Calculated properties

According to HSE, trirutile Ta2ZnO6 (temperature: 300) has a κL along c at 300 K (HSE06, phonon BTE) of 3.77 W m-1 K-1.
At the HSE level, SnNiZr half-Heusler (temperature: 300) shows a κL along c at 300 K (HSE06, phonon BTE) of 18.15 W m-1 K-1. In the lab, it shows a thermal conductivity of 17.2 W/(m K) (half-Heusler, 298 K, annealed one week).
At the HSE level, kyanite (Al2SiO5) (temperature: 300) shows a κL along c at 300 K (HSE06, phonon BTE) of 23.04 W m-1 K-1. Experiment gives it a thermal conductivity of 14.16 W/(m K) (kyanite, 293 K).
At the HSE level, Sr2Al2TiGeO6(BO3)2 (P-3) (temperature: 300) shows a κL along c at 300 K (HSE06, phonon BTE) of 1.82 W m-1 K-1.
According to HSE, Ge3TeSe2 (P3m1) (temperature: 300) has a κL along c at 300 K (HSE06, phonon BTE) of 1.12 W m-1 K-1.
At the HSE level, WAlO4 (C2/m) (temperature: 300) shows a κL along c at 300 K (HSE06, phonon BTE) of 25.86 W m-1 K-1.
At the HSE level, Mg2BN2Cl (P63/mmc) (temperature: 300) shows a κL along c at 300 K (HSE06, phonon BTE) of 5.29 W m-1 K-1.
At the HSE level, ZnB2O4 (I-4) (temperature: 300, grain: 20) shows a κL along c at 300 K (HSE06, phonon BTE) of 29.68 W m-1 K-1.
According to HSE, NbCuAgCsTe4 (Ama2) (temperature: 300) has a κL along c at 300 K (HSE06, phonon BTE) of 0.40 W m-1 K-1.
At the HSE level, half-Heusler AlLiGe (temperature: 300) shows a κL along c at 300 K (HSE06, phonon BTE) of 17.51 W m-1 K-1.
According to HSE, BeZnTe2 (P-4m2) (temperature: 300) has a κL along c at 300 K (HSE06, phonon BTE) of 18.01 W m-1 K-1 and an increase in lattice thermal conductivity on isotopic purification at 300 K (HSE06) of 9.6 %.
At the HSE level, wurtzite AlN (P63mc) (temperature: 300) shows a κL along c at 300 K (HSE06, phonon BTE) of 311.98 W m-1 K-1. Experiment gives it a thermal conductivity of 2.5 W/(cm K), or 250 W/(m K) (wurtzite, single crystal, 300 K).